With r2SCAN+D3(BJ), we obtain for the (001) surface of CaPd4P2 in P42/mnm (7.4 Å film) a density of states N(E) averaged over approximately E$_F$ ± 0.2 eV of 0.847 states/eV per atom.
With DFT (PBEsol), we obtain for the (010) surface of Ca2Zn3Al in Cm (8.9 Å film) a density of states N(E) averaged over approximately E$_F$ ± 0.2 eV of 0.634 states/eV per atom.
Calculations on a sheet of VTe$_4$ in P4/nbm (1-layer) with rVV10 yield a density of states N(E) averaged over approximately E$_F$ ± 0.2 eV of 0.225 states/eV per atom and a largest single-site spin moment (m$_{max}$) of 1.432 μB.
Calculations on the (100) ZrTaCoSi$_2$ surface in I$\bar{4}$m2 (film 3.8 angstroms in thickness) with DFT (r2SCAN) yield a density of states N(E) averaged over approximately E$_F$ ± 0.2 eV of 0.653 states/eV per atom, a DOS spin polarization near E$_F$ of -11.91 % and a largest single-site spin moment (m$_{max}$) of 1.256 μB.
With HSEsol, we obtain for RuPt5 in P4/mmm a density of states N(E) averaged over approximately E$_F$ ± 0.2 eV of 1.029 states/eV per atom.
Calculations on NbW in Fd-3m with HISS yield a density of states N(E) averaged over approximately E$_F$ ± 0.2 eV of 0.632 states/eV per atom and a mean magnitude of the group velocity on the Fermi surface of 7.383 10⁵ m/s.
Calculations on the (100) La$_3$Ir surface in Pnma (film 11.0 angstroms in thickness) with HSEsol+SOC yield a density of states N(E) averaged over approximately E$_F$ ± 0.2 eV of 0.936 states/eV per atom.
Calculations on the (110) Sc$_2$RuCo surface in P4/mmm (film 6.6 angstroms in thickness) with HISS yield a density of states N(E) averaged over approximately E$_F$ ± 0.2 eV of 0.641 states/eV per atom.